Simulation summary

## Sr4Mg3Pd2 (C2/m)
r²SCAN results
n(Pd 4d) per atom summed over filled states: 9.7
centre of gravity of the occupied Pd 4d states with respect to the Fermi energy: -2.95 eV

## Co3NbTi4 (Pmmm)
r²SCAN results
n(Ti 3d) per atom summed over filled states: 2.9
centre of gravity of the occupied Ti 3d states with respect to the Fermi energy: -1.89 eV
n(Nb 4d) per atom summed over filled states: 4.7
centre of gravity of the occupied Nb 4d states with respect to the Fermi energy: -1.67 eV
n(Co 3d) per atom summed over filled states: 7.8
centre of gravity of the occupied Co 3d states with respect to the Fermi energy: -2.35 eV

## PdNiCl6 (P-31c)
r2SCAN+U+rVV10 results
n(Ni 3d) per atom summed over filled states: 8.3
barycentre of the filled part of the Ni 3d band referenced to the valence band edge Ev: -2.89 eV
n(Pd 4d) per atom summed over filled states: 8.3
barycentre of the filled part of the Pd 4d band referenced to the valence band edge Ev: -3.68 eV
n(Cl 3p) per atom summed over filled states: 5.3
barycentre of the filled part of the Cl 3p band referenced to the valence band edge Ev: -2.01 eV

## Cr3La2O12 (Fddd)
r²SCAN results
n(O 2p) per atom summed over filled states: 4.6
barycentre of the filled part of the O 2p band referenced to the valence band edge Ev: -1.98 eV

## W4Nb3La7O30 (P-1)
r²SCAN results
n(La 5d) per atom summed over filled states: 1.0
barycentre of the filled part of the La 5d band referenced to the valence band edge Ev: -2.68 eV
n(La 4f) per atom summed over filled states: 0.2
barycentre of the filled part of the La 4f band referenced to the valence band edge Ev: -1.61 eV
n(Nb 4d) per atom summed over filled states: 2.5
barycentre of the filled part of the Nb 4d band referenced to the valence band edge Ev: -3.08 eV

## Al2CsP5O16 (Pc)
r²SCAN results
n(Cs 5p) per atom summed over filled states: 6.0
barycentre of the filled part of the Cs 5p band referenced to the valence band edge Ev: -5.53 eV
n(Al 3p) per atom summed over filled states: 0.8
barycentre of the filled part of the Al 3p band referenced to the valence band edge Ev: -5.61 eV
n(P 3p) per atom summed over filled states: 1.1
barycentre of the filled part of the P 3p band referenced to the valence band edge Ev: -5.86 eV

## Bi3Te4 (C2/m)
r2SCAN+rVV10 results
n(Bi 6s) per atom summed over filled states: 2.0
centre of gravity of the occupied Bi 6s states with respect to the Fermi energy: -11.52 eV
n(Bi 6p) per atom summed over filled states: 2.7
n(Te 5s) per atom summed over filled states: 1.9
centre of gravity of the occupied Te 5s states with respect to the Fermi energy: -11.52 eV
n(Te 5p) per atom summed over filled states: 4.3

## CuCaCl4 (P21/c)
r2SCAN+U+rVV10 results
n(Cu 3d) per atom summed over filled states: 9.3
barycentre of the filled part of the Cu 3d band referenced to the valence band edge Ev: -3.26 eV
n(Cl 3p) per atom summed over filled states: 5.6
barycentre of the filled part of the Cl 3p band referenced to the valence band edge Ev: -1.72 eV

## Cs3BiSc2Te6 (C2/m)
r2SCAN+rVV10 results
n(Cs 5p) per atom summed over filled states: 6.0
barycentre of the filled part of the Cs 5p band referenced to the valence band edge Ev: -8.80 eV
n(Bi 6s) per atom summed over filled states: 2.0
barycentre of the filled part of the Bi 6s band referenced to the valence band edge Ev: -10.37 eV
n(Bi 6p) per atom summed over filled states: 2.5
n(Sc 3d) per atom summed over filled states: 1.6

## ScAg8Zn4 (I4/mmm)
r²SCAN results
n(Sc 3d) per atom summed over filled states: 1.8
centre of gravity of the occupied Sc 3d states with respect to the Fermi energy: -1.61 eV
n(Ag 4d) per atom summed over filled states: 9.9
centre of gravity of the occupied Ag 4d states with respect to the Fermi energy: -5.11 eV
n(Zn 3d) per atom summed over filled states: 10
centre of gravity of the occupied Zn 3d states with respect to the Fermi energy: -7.72 eV

## La3Zn2Al7 (R-3m)
r²SCAN results
n(La 5d) per atom summed over filled states: 2.5
centre of gravity of the occupied La 5d states with respect to the Fermi energy: -2.20 eV
n(La 4f) per atom summed over filled states: 0.2
centre of gravity of the occupied La 4f states with respect to the Fermi energy: -1.53 eV
n(Zn 3d) per atom summed over filled states: 9.9
centre of gravity of the occupied Zn 3d states with respect to the Fermi energy: -8.03 eV

## Sn4USe7 (Cm)
r2SCAN+rVV10 results
n(Se 4p) per atom summed over filled states: 4.4
centre of gravity of the occupied Se 4p states with respect to the Fermi energy: -2.98 eV

## Fe2NiKCl8 (C2/m)
r2SCAN+U+rVV10 results
n(Cl 3p) per atom summed over filled states: 5.6
centre of gravity of the occupied Cl 3p states with respect to the Fermi energy: -3.10 eV

## AlDy2 (Pnma)
r²SCAN results
n(Dy 5d) per atom summed over filled states: 2.1
centre of gravity of the occupied Dy 5d states with respect to the Fermi energy: -1.56 eV
n(Al 3p) per atom summed over filled states: 2.4
centre of gravity of the occupied Al 3p states with respect to the Fermi energy: -1.78 eV

## Y7C3OI6 (Pmma)
r2SCAN+rVV10 results
n(Y 4d) per atom summed over filled states: 1.7
centre of gravity of the occupied Y 4d states with respect to the Fermi energy: -3.31 eV
n(C 2p) per atom summed over filled states: 3.4
centre of gravity of the occupied C 2p states with respect to the Fermi energy: -2.12 eV
n(O 2p) per atom summed over filled states: 4.8
centre of gravity of the occupied O 2p states with respect to the Fermi energy: -5.97 eV

## AuLiO2 (I4122)
r²SCAN results
n(Au 5d) per atom summed over filled states: 8.8
barycentre of the filled part of the Au 5d band referenced to the valence band edge Ev: -3.73 eV
n(O 2p) per atom summed over filled states: 5.0
barycentre of the filled part of the O 2p band referenced to the valence band edge Ev: -2.64 eV

## inverse Heusler InNiMn2
r²SCAN results
n(Mn 3d) per atom summed over filled states: 5.6
centre of gravity of the occupied Mn 3d states with respect to the Fermi energy: -3.40 eV
n(Ni 3d) per atom summed over filled states: 8.9
centre of gravity of the occupied Ni 3d states with respect to the Fermi energy: -1.75 eV
n(In 5s) per atom summed over filled states: 1.3
centre of gravity of the occupied In 5s states with respect to the Fermi energy: -6.71 eV

## Sc2PdGa2 (P4/mbm)
r²SCAN results
n(Sc 3d) per atom summed over filled states: 1.8
centre of gravity of the occupied Sc 3d states with respect to the Fermi energy: -1.64 eV
n(Pd 4d) per atom summed over filled states: 9.2
centre of gravity of the occupied Pd 4d states with respect to the Fermi energy: -3.26 eV
n(Ga 4s) per atom summed over filled states: 1.2
centre of gravity of the occupied Ga 4s states with respect to the Fermi energy: -6.63 eV

## CuTl2I3 (Pnnm)
r2SCAN+rVV10 results
n(Tl 6s) per atom summed over filled states: 1.9
barycentre of the filled part of the Tl 6s band referenced to the valence band edge Ev: -4.67 eV
n(Tl 6p) per atom summed over filled states: 1.0
n(Cu 3d) per atom summed over filled states: 9.8
barycentre of the filled part of the Cu 3d band referenced to the valence band edge Ev: -1.26 eV
n(I 5p) per atom summed over filled states: 5.3

## BaGe2Br6 (C2/m)
r2SCAN+rVV10 results
n(Ba 5p) per atom summed over filled states: 6.0
barycentre of the filled part of the Ba 5p band referenced to the valence band edge Ev: -12.48 eV
n(Ge 4s) per atom summed over filled states: 1.9
barycentre of the filled part of the Ge 4s band referenced to the valence band edge Ev: -6.38 eV
n(Ge 4p) per atom summed over filled states: 1.7
n(Br 4p) per atom summed over filled states: 5.4

## PdFe2Br6Cl2 (P-3)
r2SCAN+U+rVV10 results
n(Fe 3d) per atom summed over filled states: 5.9
barycentre of the filled part of the Fe 3d band referenced to the valence band edge Ev: -5.80 eV
n(Pd 4d) per atom summed over filled states: 8.7
barycentre of the filled part of the Pd 4d band referenced to the valence band edge Ev: -2.48 eV
n(Br 4p) per atom summed over filled states: 5.4
barycentre of the filled part of the Br 4p band referenced to the valence band edge Ev: -2.31 eV

## Au2Mg10Ba (Fmmm)
r²SCAN results
n(Ba 5p) per atom summed over filled states: 6.0
centre of gravity of the occupied Ba 5p states with respect to the Fermi energy: -13.66 eV
n(Au 5d) per atom summed over filled states: 9.8
centre of gravity of the occupied Au 5d states with respect to the Fermi energy: -4.98 eV

## MnCuCsCl5 (C2/c)
r2SCAN+U+rVV10 results
n(Cs 5p) per atom summed over filled states: 6.0
barycentre of the filled part of the Cs 5p band referenced to the valence band edge Ev: -6.51 eV
n(Cu 3d) per atom summed over filled states: 9.4
barycentre of the filled part of the Cu 3d band referenced to the valence band edge Ev: -2.23 eV
n(Mn 3d) per atom summed over filled states: 5.2
barycentre of the filled part of the Mn 3d band referenced to the valence band edge Ev: -3.31 eV

## N2H7PO4 (P212121)
r2SCAN+rVV10 results
n(P 3p) per atom summed over filled states: 1.1
barycentre of the filled part of the P 3p band referenced to the valence band edge Ev: -5.01 eV
n(O 2p) per atom summed over filled states: 5.0
barycentre of the filled part of the O 2p band referenced to the valence band edge Ev: -2.75 eV
n(N 2p) per atom summed over filled states: 3.8
barycentre of the filled part of the N 2p band referenced to the valence band edge Ev: -5.37 eV

## L-cysteine form I (C3H7NO2S)
r2SCAN+rVV10 results
n(N 2p) per atom summed over filled states: 3.9
barycentre of the filled part of the N 2p band referenced to the valence band edge Ev: -6.94 eV
n(S 3p) per atom summed over filled states: 4.3
barycentre of the filled part of the S 3p band referenced to the valence band edge Ev: -2.04 eV

## C10H16BrN3 (Cc)
r2SCAN+rVV10 results
n(Br 4p) per atom summed over filled states: 5.7
barycentre of the filled part of the Br 4p band referenced to the valence band edge Ev: -0.50 eV

## La4AuZn (Pnma)
r²SCAN results
n(La 5d) per atom summed over filled states: 2.4
centre of gravity of the occupied La 5d states with respect to the Fermi energy: -1.26 eV
n(La 4f) per atom summed over filled states: 0.1
centre of gravity of the occupied La 4f states with respect to the Fermi energy: -1.13 eV
n(Au 5d) per atom summed over filled states: 9.5
centre of gravity of the occupied Au 5d states with respect to the Fermi energy: -4.93 eV

## Tc2As3 (P-1)
r²SCAN results
n(Tc 4d) per atom summed over filled states: 6.2
centre of gravity of the occupied Tc 4d states with respect to the Fermi energy: -2.85 eV
n(As 4s) per atom summed over filled states: 1.6
centre of gravity of the occupied As 4s states with respect to the Fermi energy: -11.67 eV
n(As 4p) per atom summed over filled states: 3.3
centre of gravity of the occupied As 4p states with respect to the Fermi energy: -4.10 eV

## CoBa3O4 (C2/c)
r2SCAN+U results
n(Ba 5p) per atom summed over filled states: 5.9
barycentre of the filled part of the Ba 5p band referenced to the valence band edge Ev: -11.53 eV
n(Co 3d) per atom summed over filled states: 7.2
barycentre of the filled part of the Co 3d band referenced to the valence band edge Ev: -3.15 eV
n(O 2p) per atom summed over filled states: 5.3
barycentre of the filled part of the O 2p band referenced to the valence band edge Ev: -1.96 eV

## Ti6Ba2O11N2 (Cm)
r²SCAN results
n(N 2p) per atom summed over filled states: 4.1
barycentre of the filled part of the N 2p band referenced to the valence band edge Ev: -1.67 eV

## SrAgSb (P-62m)
r2SCAN+rVV10 results
n(Ag 4d) per atom summed over filled states: 9.9
centre of gravity of the occupied Ag 4d states with respect to the Fermi energy: -4.91 eV
n(Sb 5s) per atom summed over filled states: 1.7
centre of gravity of the occupied Sb 5s states with respect to the Fermi energy: -9.55 eV
n(Sb 5p) per atom summed over filled states: 4.6
centre of gravity of the occupied Sb 5p states with respect to the Fermi energy: -2.44 eV

## ReTb3O7 (Amm2)
r²SCAN results
n(Tb 5d) per atom summed over filled states: 1.2
barycentre of the filled part of the Tb 5d band referenced to the valence band edge Ev: -4.66 eV
n(Re 5d) per atom summed over filled states: 4.3
barycentre of the filled part of the Re 5d band referenced to the valence band edge Ev: -4.98 eV
n(O 2p) per atom summed over filled states: 4.9
barycentre of the filled part of the O 2p band referenced to the valence band edge Ev: -4.33 eV